Simulation summary

formula & case & theory & remark & result \\
\hline
amorphous SiO2 with 4.1 OH per nm² & reaction O-H* + Ge2H6 → O-GeH2(GeH3)* + H2, 1.45 nm² cell & ωB97M-V//r2SCAN+rVV10 with a CCSD(T) cluster correction & r2SCAN+rVV10 missed its lab check on barriers; one patch of a glass that a learned potential made; the slab has a lower form & ΔE$_{TS}$ (vs. separated reactants) 1.39 eV \\
amorphous Si3N4 with 4.3 NH2 and 4.3 NH per nm² & reaction Mo(CO)6 → MoC6O6(NH2)* (in which the surface's Si-N bond parts, with what it took from the surface in brackets) at a full inhibitor layer of butanal (bound by butanal → C4H8O*; 0.9 per nm²), 1.16 nm² cell & rev-vdW-DF2//r2SCAN+rVV10 & not checked against measurements; from a constrained structure, not a true saddle; its edge-sharing tetrahedra may be unusually reactive; one patch of a glass that a learned potential made; the slab has a lower form & ΔE$_{TS}$ (vs. separated reactants) 0.89 eV; energy barrier with respect to the adsorbed state 1.35 eV; shift of the transition-state energy by the inhibitor, inhibited less uninhibited surface, each at its best site -0.14 eV \\
clean W(110) & reaction HfCl4 → HfCl3* + Cl* at a full inhibitor layer of 1,2-ethanedithiol (bound by ethanedithiol → C2H4* + 2 S* + H2; 2.0 per nm²), less one molecule per cell,, 1.48 nm² supercell & r2SCAN+rVV10 & not checked against measurements; from a constrained structure, not a true saddle; the inhibitors move aside, over an unknown barrier & ΔE$_{TS}$ (vs. separated reactants) -2.07 eV; energy barrier with respect to the adsorbed state 0.12 eV; shift of the transition-state energy by the inhibitor, inhibited less uninhibited surface, each at its best site 0.95 eV \\
clean Ru(0001) & reaction AlMe3 → C3H8Al* + H* (by C-H scission; AlMe3 = trimethylaluminium) at a full inhibitor layer of butanethiol (bound by BuSH → C4H9S* + ½ H2; 5.7 per nm²), 1.57 nm² supercell & optB88-vdW//r2SCAN+rVV10 & not checked against measurements; a higher saddle may lie on the way; other bonds change too; the inhibitors move aside, over an unknown barrier; the top may be a constrained point on the way into the layer & ΔE$_{TS}$ (vs. separated reactants) 2.21 eV; shift of the transition-state energy by the inhibitor, inhibited less uninhibited surface, each at its best site 3.31 eV \\